[r2SCAN+rVV10] F/Ge(111) at a coverage of one F on every top-layer Ge atom, etch step (*Ge)2GeF2 + H(g) → (*Ge)GeHF2 + *Ge• (H• breaking the Ge-Ge back bond; once the site has reacted with 1 F2), 1.25 nm² supercell (remark: this method missed its lab check on barriers; an adsorbed atom starts beneath the surface; for an etchant aimed at that atom, though a free one may go elsewhere; no saddle was found; semilocal DFT tends to lower or remove radicals' barriers): activation barrier (from the start of the path) = 0.00 eV
[RPBE//r2SCAN+rVV10] β-Si3N4(0001) with 6.0 × 10¹⁴ Si-H and 6.0 × 10¹⁴ NH cm⁻², etch step (*N)2(*NH)SiH + HF(g) + NH3(g) → (*N)2(*NH)SiF + H2(g) + NH3(g) (HF replacing H, with NH3 as the proton's relay), 1.50 nm² supercell (remark: r2SCAN+rVV10 missed its lab check on barriers; a higher saddle may lie on the way; the saddle covers only part of the step): activation barrier (from the adsorbed state) = 1.62 eV, transition-state energy (relative to the separated reactants) = 1.07 eV, reverse barrier (from the adsorbed products) = 2.33 eV
[HSE06-D3(BJ)//r2SCAN+rVV10] otherwise uncovered (110) surface of AlSb, reaction H2(g) + CH3* → H* + CH4(g) (exchange with a surface group; the molecule's H atom bonds to the surface group's C atom, and the rest of the molecule stays on the surface) at a surface Al atom, next to an H-covered Sb atom, in-plane cell area 1.61 nm² (remark: not checked against measurements): activation barrier (from the adsorbed state) = 1.32 eV, transition-state energy (relative to the separated reactants) = 1.18 eV, reverse barrier (from the adsorbed products) = 1.33 eV, overall barrier (largest rise from any state to a later one, desorption included) = 1.32 eV
[r2SCAN on r2SCAN+rVV10 geometries] hydrogenated amorphous silicon, with 10% H (modelled as H12Si108), reaction Si-H + H2S → Si-SH + H2 of one molecule with one Si-H bond, at the bond with the lowest transition state found (remark: barely checked against measurements; a learned potential made the glass; probably about 0.2 eV too low, to judge by coupled cluster on molecules; a higher saddle may lie on the way; the gap nearly closes, so one determinant may be unreliable; includes the molecule's move from another atom, where it may react more easily): activation barrier (from the molecule's lowest state beside the bond) = 1.19 eV
[HSE06-D3(BJ)//r2SCAN+rVV10] H-terminated AlN(0001) apart from the reaction site, reaction OH* + H* → H2O(g) (recombinative desorption) at two neighbouring top atoms (Al-OH and Al-H), H coverage of 3/4 monolayer, surface supercell of 1.00 nm² (remark: r2SCAN+rVV10 missed its lab check on barriers; a higher saddle may lie on the way): activation barrier = 2.27 eV, reverse barrier (from the adsorbed products) = 0.18 eV, overall barrier (largest rise from any state to a later one, desorption included) = 4.01 eV
[r2SCAN+rVV10] Si0.5Ge0.5(100) in which every dimer has its Si capped by OH and its Ge by H, on alternate sides of the row, etch step (*GeH)(*Si)2Si(OH) + H2O(g) → (*Si)2Si(OH)2 + *GeH2 (H2O breaking the Si-Ge dimer bond), Si site with starting neighbours O 1.66 Å, Si 2.35 Å, Si 2.37 Å, Ge 2.47 Å, cell area 1.22 nm² (remark: this method missed its lab check on barriers; one random arrangement of the alloy): activation barrier (from the adsorbed state) = 1.30 eV, transition-state energy (relative to the separated reactants) = 0.66 eV, reverse barrier = 1.74 eV
[r2SCAN on r2SCAN+rVV10 geometries] amorphous silicon nitride with excess silicon and 13 at.% incorporated H (SiN:H, simulated as Si52N56H16), reaction Si-Si + NH3 → Si-NH2 + H-Si of one molecule with one Si-Si bond, at a 2.34 Å bond chosen as representative, where the Si under attack is bound to 3 N and 1 Si and the departing Si to 2 N and 2 Si, the latter's back bonds at 98°, 118° and 121° to the bond (remark: barely checked against measurements; the glass is a bond-switching model; other bonds change too; probably about 0.2 eV too low, to judge by coupled cluster on molecules; includes the molecule's move from another atom, where it may react more easily; leaves out any barrier to the bond's final parting): activation barrier (from the molecule's lowest state beside the bond) = 1.34 eV
[HSE06-D3(BJ)//r2SCAN+rVV10] ScF3(100) at its fivefold site, ligand transfer F* + AlCl(CH3)2 → CH3* + AlFCl(CH3), which hands CH3 to a top Sc atom (originally bonded to 5 F; already with 1 CH3 in place of as many F), surface unit cell of 1.62 nm² (remark: r2SCAN+rVV10 missed its lab check on barriers; a higher saddle may lie on the way; a lower path may exist; other bonds change too): activation barrier (from the adsorbed state) = 2.02 eV, transition-state energy (relative to the separated reactants) = -0.22 eV, reverse barrier (from the adsorbed products) = 0.24 eV
[rev-vdW-DF2//r2SCAN+rVV10] GaN(10-10), with one NH2 on each top Ga and one H on each top N, reaction N-H* + AlMe3 → N-AlMe2* + CH4 (first ligand exchange), 0.99 nm² cell (remark: r2SCAN+rVV10 missed its lab check on barriers): activation barrier (from the adsorbed state) = 1.10 eV, transition-state energy (relative to the separated reactants) = -0.25 eV, reverse barrier (from the adsorbed products) = 1.82 eV
[HSE06-D3(BJ)//r2SCAN+rVV10 with a ωB97M-V cluster correction] α-quartz SiO2(0001) with 9.7 geminal silanols per nm², etch step (*O)2SiCl2 + HCl(g) → (*O)SiCl3 + *OH (HCl breaking the Si-O back bond), 1.44 nm² cell (remark: r2SCAN+rVV10 missed its lab check on barriers): activation barrier (from the adsorbed state) = 1.76 eV, transition-state energy (relative to the separated reactants) = 1.50 eV, reverse barrier = 0.54 eV, overall barrier (largest rise from any state to a later one) = 1.76 eV
[r2SCAN+rVV10] β-ZrF4 (100) surface, ligand transfer F* + SiFCl3 → Cl* + SiF2Cl2, which hands Cl to a top Zr atom (originally bonded to 6 F), surface unit cell of 1.54 nm² (remark: this method missed its lab check on barriers): activation barrier (from the adsorbed state) = 0.91 eV, transition-state energy (relative to the separated reactants) = 0.17 eV, reverse barrier (from the adsorbed products) = 0.84 eV, overall barrier (largest rise from any state to a later one, desorption included) = 0.91 eV
[RPBE//r2SCAN+rVV10] In0.5Ga0.5P(001)-2×2:H, reaction SiH4(g) + H* → SiH3* + H2(g) (exchange with a surface group; the molecule's H atom bonds to the surface group's H atom, and the rest of the molecule stays on the surface) at a surface P atom, one hydrogen atom per dimer, 1.28 nm² surface cell (remark: not checked against measurements; one random arrangement of the alloy): activation barrier (from the adsorbed state) = 1.26 eV, transition-state energy (relative to the separated reactants) = 1.43 eV, overall barrier (largest rise from any state to a later one, desorption included) = 1.43 eV
[rev-vdW-DF2//r2SCAN+rVV10] Si(100)-(2×1):H (one H per dimer atom), reaction Si-H* + Al2Me6 → Si-Al2Me5* + CH4 (ligand exchange on a hydrogen-ended surface), 1.18 nm² surface cell (remark: not checked against measurements): activation barrier (from the adsorbed state) = 1.56 eV, transition-state energy (relative to the separated reactants) = 1.04 eV, reverse barrier (from the adsorbed products) = 2.10 eV, overall barrier (largest rise from any state to a later one, desorption included) = 1.56 eV
[RPBE//r2SCAN+rVV10] m-ZrO2(-111) carrying 2.3 terminal OH/nm², 2.3 bridging OH/nm² and 2.3 H2O/nm², reaction O-H* + Ti(OiPr)4 → O-Ti(OiPr)3* + iPrOH (first ligand exchange), surface cell area 1.33 nm² (remark: r2SCAN+rVV10 missed its lab check on barriers): activation barrier (from the adsorbed state) = 0.63 eV, transition-state energy (relative to the separated reactants) = 1.88 eV, reverse barrier (from the adsorbed products) = 0.20 eV
[r2SCAN+rVV10] amorphous phase of TiO2, reaction Ti-O + H2S → Ti-SH + H-O of one molecule with one Ti-O bond, for cleavage of one 1.88 Å bond selected for a low transition-state energy, where the attacked Ti has 6 O neighbors and the departing O has 3 Ti neighbors, with angles of 94° and 131° to the bond at that O (remark: barely checked against measurements; a learned potential made the glass; other bonds change too; probably about 0.2 eV too low, to judge by coupled cluster on molecules; the search is unsure in glasses with a metal; the attacked bond doesn't fully break; a higher saddle may lie on the way): activation barrier (from the molecule's lowest state beside the bond) = 0.51 eV
[PBE0-D3(BJ) on r2SCAN+rVV10 geometries] BPSG with an atomic ratio B:P:Si = 3:2:14 (modeled as Si28B6P4O75), reaction B-O + CH3OH → B-OCH3 + H-O of one molecule with one B-O bond, averaged over 3 representative bonds (remark: barely checked against measurements; the glass is a bond-switching model; probably about 0.2 eV too low, to judge by coupled cluster on molecules; at some sites the attacked bond doesn't fully break; at some sites it includes the molecule's move from another atom, where it may react more easily): activation barrier (from the molecule's lowest state beside the bond) = 1.67 eV
[r2SCAN+rVV10] unpassivated Rh(111) surface, reaction OMe* → H2C=O* + H* (ligand's decomposition on a metal; following MeOH → OMe* + H), surface cell area 0.99 nm² (remark: r2SCAN+rVV10's magnetism here may be an artefact): activation barrier = 0.58 eV, reverse barrier = 0.72 eV
[r2SCAN+rVV10] P-doped amorphous SiO2 (PSG) with eight Si atoms for every P atom (simulation cell Si32P4O74), reaction Si-O + H2S → Si-SH + H-O of one molecule with one Si-O bond, bond with min. E_TS among those tested (remark: barely checked against measurements; the glass is a bond-switching model; probably about 0.2 eV too low, to judge by coupled cluster on molecules): activation barrier (from the molecule's lowest state beside the bond) = 1.36 eV
[r2SCAN+rVV10] hydroxylated hexagonal La2O3(0001), with 10.0 OH per nm², etch step *La + *OH + HCl(g) → *La-Cl + H2O(g) (HCl turning OH into H2O), 1.20 nm² supercell (remark: not checked against measurements; no saddle was found; the surface has many forms, and lower ones may exist; the surface is metastable, as it has a lower form): activation barrier (from the start of the path) = 0.00 eV
[rev-vdW-DF2//r2SCAN+rVV10] amorphous InGaZnO4 with 6.9 OH per nm², reaction O-H* + In(NMe2)3 → O-In(NMe2)2* + HNMe2 (first ligand exchange), 1.16 nm² cell (remark: r2SCAN+rVV10 missed its lab check on barriers; a barrierless path may exist; a higher saddle may lie on the way; a lower path may exist; one patch of a glass that a learned potential made): activation barrier (from the adsorbed state) = 0.72 eV, transition-state energy (relative to the separated reactants) = -2.20 eV, reverse barrier (from the adsorbed products) = 0.12 eV
[r2SCAN on r2SCAN+rVV10 geometries] amorphous phase of Zr2Al2O7, reaction Zr-O + NH3 → Zr-NH2 + H-O of one molecule with one Zr-O bond, for a single typical 2.17 Å bond, target Zr 7-fold coordinated by O, leaving O attached to 1 Al and 2 Zr at 97° and 107° to the bond (remark: barely checked against measurements; a learned potential made the glass; other bonds change too; probably about 0.2 eV too low, to judge by coupled cluster on molecules; the search is unsure in glasses with a metal; includes the molecule's move from another atom, where it may react more easily; the attacked bond doesn't fully break): activation barrier (from the molecule's lowest state beside the bond) = 2.10 eV
[ωB97M-V//r2SCAN+rVV10] (100) surface of LiF, ligand transfer F* + SOCl2 → Cl* + SOFCl, which hands Cl to a top Li atom (originally bonded to 5 F), surface unit cell of 1.18 nm² (remark: r2SCAN+rVV10 missed its lab check on barriers; a lower path may exist): activation barrier (from the adsorbed state) = 1.34 eV, transition-state energy (relative to the separated reactants) = 0.93 eV, reverse barrier (from the adsorbed products) = 1.27 eV, overall barrier (largest rise from any state to a later one, desorption included) = 1.34 eV
[HSE06-D3(BJ)//r2SCAN+rVV10] (01-12) GaF3 with one additional GaF3 unit, ligand transfer F* + AlCl(CH3)2 → CH3* + AlFCl(CH3), which hands CH3 to the added Ga atom (originally bonded to 6 F), surface unit cell of 2.01 nm² (remark: r2SCAN+rVV10 missed its lab check on barriers; a higher saddle may lie on the way; a lower path may exist; the barrier may be largely the molecule's release from another site): activation barrier (from the adsorbed state) = 1.71 eV, transition-state energy (relative to the separated reactants) = -0.50 eV, reverse barrier (from the adsorbed products) = 1.10 eV
[HSE06-D3(BJ)//r2SCAN+rVV10] pristine AlAs(001) c(4×4)β, reaction AsH2C(CH3)3(g) → AsHC(CH3)3* + H* (dissociative adsorption) at the two atoms of one dimer (bare As and bare As), central dimer of the block, 1.28 nm² surface cell (remark: r2SCAN+rVV10 missed its lab check on barriers): activation barrier (from the adsorbed state) = 1.90 eV, transition-state energy (relative to the separated reactants) = 1.18 eV, overall barrier (largest rise from any state to a later one) = 1.90 eV
[RPBE//r2SCAN+rVV10] InAs (110) surface, no adsorbates, etch step *InBr2 + Br2(g) → *InBr2-Br + Br (on 1 As), where Br is shared with In (Br2 splitting its Br-Br bond; once the site has reacted with 2 Br2), surface unit cell of 1.57 nm² (remark: not checked against measurements; a higher saddle may lie on the way; a lower path may exist; the saddle covers only a later part of the step; the saddle may be that of another motion): activation barrier (from the start of the path) = 0.54 eV, transition-state energy (relative to the separated reactants) = -0.19 eV
[r2SCAN+rVV10] (0001) surface of LaF3, ligand transfer F* + HCOOH → HCOO* + HF, which hands HCOO to a top La atom (originally bonded to 9 F), surface unit cell of 1.33 nm² (remark: this method missed its lab check on barriers; a lower path may exist; the saddle may be that of another motion): activation barrier (from the adsorbed state) = 0.48 eV, transition-state energy (relative to the separated reactants) = -0.54 eV, reverse barrier (from the adsorbed products) = 0.42 eV, overall barrier (largest rise from any state to a later one, desorption included) = 1.02 eV
[r2SCAN+rVV10] clean tantalum-terminated θ-TaN(0001) surface, etch step SF6(g) → 3 F (each on 1 Ta) + SF3 (near the surface, with no covalent bond to it), where the SF3 is held as a cation (SF6 breaking its S-F bond), surface unit cell of 0.89 nm² (remark: not checked against measurements; the surface is metastable, as it has a lower form): activation barrier (from the adsorbed state) = 0.12 eV, reverse barrier = 5.09 eV, overall barrier (largest rise from any state to a later one) = 0.12 eV
[HSE06-D3(BJ)//r2SCAN+rVV10] SnF4(001), ligand transfer F* + TiCl4 → Cl* + TiFCl3, which hands Cl to a top Sn atom (originally bonded to 6 F; already with 1 Cl in place of as many F), 1.65 nm² cell (remark: r2SCAN+rVV10 missed its lab check on barriers; a lower path may exist; the saddle may be that of another motion): activation barrier (from the adsorbed state) = 0.79 eV, transition-state energy (relative to the separated reactants) = 0.39 eV, reverse barrier (from the adsorbed products) = 0.11 eV
[RPBE//r2SCAN+rVV10] otherwise clean Ge(111)-(2×2) with adatoms, reaction F* + H* → HF(g) (recombinative desorption) at an adatom and the nearest rest atom (Ge-F and Sn-H), surface cell area 1.66 nm² (remark: r2SCAN+rVV10 missed its lab check on barriers): activation barrier = 1.11 eV, reverse barrier (from the adsorbed products) = 0.87 eV
[rev-vdW-DF2//r2SCAN+rVV10] Ru(10-10) with 6.5 Cl per nm² on its terrace, etch step *RuOCl + *Cl → RuOCl2(g) (the Ru is an adatom, and takes Cl from the terrace), 0.92 nm² cell (remark: not checked against measurements; its electronic state is in doubt; r2SCAN+rVV10's magnetism here may be an artefact; the saddle may be that of another motion): activation barrier = 0.37 eV, reverse barrier (from the adsorbed products) = 0.03 eV
[rev-vdW-DF2//r2SCAN+rVV10] hydroxylated bixbyite In2O3(111), with 3.4 bridging OH per nm², reaction O-SnMe3* + H2O → O-SnMe2(OH)* + CH4 (co-reactant's ligand exchange; following O-H* + SnMe4 → O-SnMe3* + CH4; the grafted Sn is bonded to one O of the surface), 1.78 nm² cell (remark: r2SCAN+rVV10 missed its lab check on barriers; a higher saddle may lie on the way; the barrier may be largely the molecule's release from another site): activation barrier (from the adsorbed state) = 1.61 eV, transition-state energy (relative to the separated reactants) = 0.71 eV, reverse barrier (from the adsorbed products) = 1.63 eV
[r2SCAN+rVV10] unpassivated Cu(111) surface, reaction OH* → O* + H* (ligand's decomposition on a metal; following H2O → OH* + H), surface cell area 0.88 nm² (remark: not checked against measurements): activation barrier = 1.69 eV, reverse barrier = 1.06 eV